Simulation summary

## Cu$_{2}$FeSr$_{3}$O$_{6}$ in C2/m
PBEsol results
lowest optical phonon frequency at Γ (imaginary shown as negative): 110.2 1/cm

## AlCoIrTi in F-43m, at 12 GPa
HSE06 results
calculated VBM–CBM gap: 0.00 eV

## Zr$_{2}$S$_{3}$Se in P-3m1
r2SCAN+D3(BJ) results
hole conductivity effective mass (directional harmonic mean): 0.729 m_e

## Ca$_{2}$SeH$_{2}$ in I4/mmm
PET-OMAD-S (machine-learned potential) results
average volume per atom: 16.1 Å^3/atom

## AuIn$_{4}$As$_{5}$ in Imm2
r²SCAN results
density of electronic states g(E) within roughly 0.4 eV on either side of the Fermi level: 0.395 states/eV per atom
highest Gamma-point phonon wavenumber of the calculated cell: 215.8 1/cm

## Mg3Cu2In in P4/mmm
MACE-MPA-0 (machine-learned potential) results
average volume per atom: 18.1 Å^3/atom

## AlGa$_{2}$P$_{3}$ in P3m1, +2% biaxial strain in the (0001) plane, other dimensions held
PBEsol+D3(BJ) results
calculated minimum direct band gap: 1.562 eV

## In2BiSbS2 in Cm
HSE06+D3(BJ) results
formation energy: -0.42 eV atom⁻¹

## MoTa$_{2}$V in P4/mmm
PBEsol results
lowest optical phonon frequency at Γ (imaginary shown as negative): 93.16 1/cm
ab-plane electron-phonon resistivity at room temperature: 13.18 micro-ohm cm
c-axis resistivity due to electron-phonon scattering at room temperature: 13.01 micro-ohm cm
electron-phonon coupling strength λ: 0.736
electron mean free path at room temperature: 4.514 nm

## TiZr$_{2}$N$_{3}$ in Immm
HISS results
density of electronic states g(E) within roughly 0.2 eV on either side of the Fermi level: 0.306 states/eV per atom

## CF$_{5}$NS$_{2}$ in P-1, at 4 GPa
HSE06+D3(BJ) results
calculated minimum direct band gap: 4.484 eV

## SnZnCa in P4/nmm
PET-OMAD-S (machine-learned potential) results
stiffness matrix element C44: 22.48 GPa
VRH Poisson's ratio: 0.279
aggregate compressional wave velocity V$_{P}$: 3.900 km s⁻¹
polycrystalline shear wave velocity: 2.160 km s⁻¹
Θ$_{D}$ (elastic): 249.3 K